r²SCAN+rVV10 run on Mg_2 on the α-cristobalite SiO2(101) surface, surface F concentration 4.9 nm⁻², lowest flat-lying form finished: shortest intracluster Mg–Mg distance = 3.47 Å, nearest-neighbor distance to a surface F atom = 3.74 Å, cluster charge by Bader (QTAIM) partitioning = 0.13 e, Hirshfeld-partitioned net spin moment on the supported cluster = 0.0 Bohr magnetons, energy to detach the cluster from the support with its shape held frozen (positive if bound) = 0.24 eV
DFT (PBEsol) run on supported Mg_2 cluster on θ-TaN(0001) terminated by a complete NH layer at the next N positions, lowest flat-lying form (remark: an idealized termination) finished: shortest intracluster Mg–Mg distance = 2.95 Å, nearest-neighbor distance to a surface N atom = 2.07 Å, cluster charge by Bader (QTAIM) partitioning = 2.35 e, Hirshfeld-partitioned net spin moment on the supported cluster = 0.0 Bohr magnetons, energy to detach the cluster from the support with its shape held frozen (positive if bound) = 3.24 eV
RPBE run on magnesium cluster containing 3 atoms, supported on cobalt(0001), lowest heaped or upright form (remark: the program warned about an electronic state) finished: shortest intracluster Mg–Mg distance = 3.05 Å, nearest-neighbor distance to a surface Co atom = 2.65 Å, cluster charge by Bader (QTAIM) partitioning = 1.07 e, Hirshfeld-partitioned net spin moment on the supported cluster = 0.1 Bohr magnetons, energy to detach the cluster from the support with its shape held frozen (positive if bound) = 2.07 eV
r²SCAN+rVV10 run on a 4-atom Mg cluster on bare TiC(100), lowest heaped or upright form finished: shortest intracluster Mg–Mg distance = 2.90 Å, nearest-neighbor distance to a surface C atom = 2.16 Å, Hirshfeld-partitioned net spin moment on the supported cluster = 0.0 Bohr magnetons, energy to detach the cluster from the support with its shape held frozen (positive if bound) = 3.98 eV